Simulation summary

Formula & Symmetry & Case & Functional & Remark & Phonon thermal conductivity degradation (T = 300 K) [%] & Δ(1/κ) at 300 K [m K/kW] \\
\hline
rhombohedral indium gallium zinc oxide & #160 & boron interstitial ($\mathrm{B_{i}}$), ordered approximant, 1e20 defects/cc, each with charge +3, excl. free-carrier scattering, directional avg. & r2SCAN + T-matrix and Boltzmann transport & this method missed its lab check on dopants that give free carriers; the defect's scattering is probably a little low; the real, disordered material conducts heat much less well; probably a little high, from the phonon mesh & 40 & 28 \\